1. F-terminated amorphous HfO2 (6.7 F nm⁻²), reaction F* + BuSH → SBu* + HF (BuSH = butanethiol), surface cell area 1.19 nm², p = 10 Pa: transition-state theory on optB88-vdW//r2SCAN+rVV10 (remark: r2SCAN+rVV10 missed its lab check on sticking probabilities; one patch of a glass that a learned potential made; other bonds change too; the slab has a lower form) log10(k_rev/s⁻¹) at 250 °C 6.6
2. bare W(110), reaction MoF6 → MoF5* + F* at a full inhibitor layer of acetylacetone (enol) (bound by Hacac → C5H7O2* + ½ H2; 2.7 per nm²), 1.48 nm² cell, gas at 10 Pa: transition-state theory on r2SCAN+rVV10 (remark: not checked against measurements; each molecule is taken to wait as the bound ion; from a constrained structure, not a true saddle; the inhibitors move aside, over an unknown barrier; the rate leaves out the wait in a deeper state, so may be far too fast; the top may be a constrained point on the way into the layer; with estimated vibrations) log10(k_rev/s⁻¹) at 400 °C -1.4
3. monoclinic ZrO2(-111), hydroxylated (4.5 bridging OH per nm²), reaction O-H* + HfCl4 → O-HfCl3* + HCl, surface cell area 1.33 nm², p = 10 Pa: transition-state theory on ωB97M-V//r2SCAN+rVV10 (remark: r2SCAN+rVV10 missed its lab check on sticking probabilities; a higher saddle may lie on the way; an unconfirmed saddle; the saddle covers only part of the step; the saddle may be that of another motion; with estimated vibrations) log10(k_rev/s⁻¹) at 250 °C 10.7, log10 of the probability of reaction per gas-surface collision at 250 °C 0.0
4. bare Cu(111), reaction C8H17S* → C8H17* + S* at a full inhibitor layer of 1-octanethiol (bound by OctSH → C8H17S* + ½ H2; 6.1 per nm²), 1.48 nm² cell: transition-state theory on optB88-vdW//r2SCAN+rVV10 (remark: r2SCAN+rVV10 missed its lab check on layers' densities and losses; the products may lie far above their lowest places) log10(k_rev/s⁻¹) at 250 °C 12.0
5. amorphous Si3N4 with 4.3 NH2 and 4.3 NH per nm², reaction N-H* + Mo(NtBu)2(NMe2)2 → N-Mo(NtBu)2(NMe2)* + HNMe2 (Mo(NtBu)2(NMe2)2 = bis(tert-butylimido)bis(dimethylamido)molybdenum) at a full inhibitor layer of acetic acid (bound by AcOH + NH2* → C2H3O2* + NH3; 4.3 per nm²), 1.16 nm² cell, gas at 10 Pa: transition-state theory on HSE06-D3(BJ)//r2SCAN+rVV10 (remark: not checked against measurements; an unconfirmed saddle; its edge-sharing tetrahedra may be unusually reactive; one patch of a glass that a learned potential made; the slab has a lower form; with estimated vibrations) log10(k_rev/s⁻¹) at 250 °C 12.0, log10 of the probability of reaction per gas-surface collision at 250 °C -23.3
6. amorphous Al2O3 with 7.2 OH/nm², reaction C6H5S* + H2 → PhSH + H* at a full inhibitor layer of benzenethiol (bound by PhSH + OH* → C6H5S* + H2O; 2.7 per nm²), surface cell area 1.11 nm², p = 10 Pa: transition-state theory on ωB97M-V//r2SCAN+rVV10 (remark: r2SCAN+rVV10 missed its lab check on layers' densities and losses; a higher saddle may lie on the way; one patch of a glass that a learned potential made; the reference surface relaxed to a lower form; the slab has a lower form) log10(k_rev/s⁻¹) at 250 °C 6.8, log10 of the probability of reaction per gas-surface collision at 250 °C -16.7
7. clean Mo(110) surface, reaction Mo(NtBu)2(NMe2)2 → Mo(NtBu)2(NMe2)* + NMe2* (Mo(NtBu)2(NMe2)2 = bis(tert-butylimido)bis(dimethylamido)molybdenum) at a full inhibitor layer of acetylacetone (enol) (bound by Hacac → C5H7O2* + ½ H2; 3.3 per nm²), less one molecule per cell,, surface cell area 1.54 nm², p = 10 Pa: transition-state theory on optB88-vdW//r2SCAN+rVV10 (remark: not checked against measurements; a product has no bond to the surface, and might desorb; with estimated vibrations) log10(k_rev/s⁻¹) at 250 °C 0.1
8. clean (100) surface of TiN, reaction MoCp2H2 → MoH2(C5H5)* + C5H5* (MoCp2H2 = bis(cyclopentadienyl)dihydridomolybdenum) at a full inhibitor layer of bis(dimethylamino)dimethylsilane (bound by SiMe2(NMe2)2 → SiC4H12N* + C2H6N*; 1.1 per nm²), surface cell area 1.78 nm², p = 10 Pa: transition-state theory on optB88-vdW//r2SCAN+rVV10 (remark: not checked against measurements; with estimated vibrations) log10(k_rev/s⁻¹) at 250 °C -2.9, log10 of the probability of reaction per gas-surface collision at 250 °C -19.6
9. Cu2O(100) with 5.6 bridging OH/nm² (model of native copper oxide), reaction O-H* + MoF6 → O-MoF5* + HF, surface cell area 1.43 nm², p = 10 Pa: transition-state theory on optB88-vdW//r2SCAN+rVV10 (remark: r2SCAN+rVV10 missed its lab check on sticking probabilities; a spin crossing wasn't calculated) log10(k_rev/s⁻¹) at 250 °C 1.7, log10 of the probability of reaction per gas-surface collision at 250 °C 0.0
10. amorphous SiO2 with 4.1 OH/nm², reaction [C4H9O3P]H* + Hf(MeCp)2Me(OMe) → [C4H9O3P]Hf(MeCp)2(OMe)* + CH4 (Hf(MeCp)2Me(OMe) = methoxo(methyl)bis(methylcyclopentadienyl)hafnium) at a full inhibitor layer of butylphosphonic acid (bound by BuPO3H2 + OH* → PC4H10O3* + H2O; 3.4 per nm²), surface cell area 1.45 nm², p = 10 Pa: transition-state theory on rev-vdW-DF2//r2SCAN+rVV10 (remark: not checked against measurements; a spectator ligand has slipped on or left its metal; from a constrained structure, not a true saddle; one patch of a glass that a learned potential made; the slab has a lower form; the top may be a constrained point on the way into the layer; with estimated vibrations) log10(k_rev/s⁻¹) at 250 °C -11.8
11. amorphous InGaZnO4 with 6.9 OH/nm², reaction O-H* + HfCl4 → O-HfCl3* + HCl, surface cell area 1.16 nm², p = 10 Pa: transition-state theory on rev-vdW-DF2//r2SCAN+rVV10 (remark: this method missed its lab check on sticking probabilities; one patch of a glass that a learned potential made; the slab has a lower form) log10(k_rev/s⁻¹) at 250 °C 10.6, log10 of the probability of reaction per gas-surface collision at 250 °C 0.0
12. bare Pt(111), reaction MoO2Cl2 → MoO2Cl* + Cl* at a full inhibitor layer of aniline (bound by aniline → aniline*; 1.8 per nm²), 1.67 nm² cell, gas at 10 Pa: transition-state theory on rev-vdW-DF2//r2SCAN+rVV10 (remark: not checked against measurements; an unconfirmed saddle; with estimated vibrations) log10(k_rev/s⁻¹) at 400 °C 10.5, lg(r_f / s⁻¹) per site, reverse reaction excluded, T = 400 °C 4.2
13. amorphous Ta2O5 with 4.7 OH/nm², reaction O-H* + Mo(PhEt)2 → O-Mo(PhEt)(PhEt·H)* (Mo(PhEt)2 = bis(ethylbenzene)molybdenum), surface cell area 1.27 nm², p = 10 Pa: transition-state theory on r2SCAN+rVV10 (remark: this method missed its lab check on sticking probabilities; a lower path may exist; crowded by its periodic images; one patch of a glass that a learned potential made; the path runs on past a lower product; the slab has a lower form) log10(k_rev/s⁻¹) at 250 °C 6.6
14. bare (001) face of TiSi2 in the C54 structure (Strukturbericht notation), reaction Hf(NMe2)4 → C8H23HfN4* + H* (by C-H scission; Hf(NMe2)4 = tetrakis(dimethylamido)hafnium) at a full inhibitor layer of butanal (bound by butanal → C4H7O* + H*; 3.8 per nm²), surface cell area 1.57 nm², p = 10 Pa: transition-state theory on r2SCAN+rVV10 (remark: not checked against measurements; a product has no bond to the surface, and might desorb; an unconfirmed saddle; the inhibitors move aside, over an unknown barrier; the slab has a lower form; with estimated vibrations) log10(k_rev/s⁻¹) at 250 °C 11.6
15. clean Ru(0001) surface, reaction Hf(NMe2)4 → C8H23HfN4* + H* (by C-H scission; Hf(NMe2)4 = tetrakis(dimethylamido)hafnium) at a full inhibitor layer of acetic acid (bound by AcOH → C2H3O2* + ½ H2; 7.6 per nm²), surface cell area 1.57 nm², p = 10 Pa: transition-state theory on rev-vdW-DF2//r2SCAN+rVV10 (remark: not checked against measurements; a higher saddle may lie on the way; a product has no bond to the surface, and might desorb; the inhibitors move aside, over an unknown barrier; with estimated vibrations) log10(k_rev/s⁻¹) at 250 °C 0.0